Calculated properties

Calculations on Rb3ScU2S6 (C2/m) with r2SCAN+rVV10 yield a μ_0M_s of 0.22 T and a P(EF) of 100 %.